Computed values

r2SCAN run on RbHf3N4 (space group P63mc) finished: calculated density = 10.21 g cm⁻³, crystal binding energy relative to isolated atoms = 6.42 eV/atom, electronic DOS g(EF) = 0.19 per eV per atom
PBEsol run on Rb2TlBaLa4Ta5O21 (space group C2/m) finished: calculated density = 6.77 g cm⁻³, E_hull (compound itself excluded from the hull) = 66 meV per atom